ZnSe (zinc monoselenide), at 2 GPa by DFT-LDA -> average ε∞ 7.493, orientationally averaged refractive index in the long-wavelength limit 2.737, optical birefringence (extraordinary minus ordinary) 0.000; vs experiment: ZnSe (F-43m) at ambient pressure: electronic permittivity = 5.7; ZnSe (zincblende, F-43m) at ambient pressure: refractive index = 2.66 (wavelength within 546-633 nm)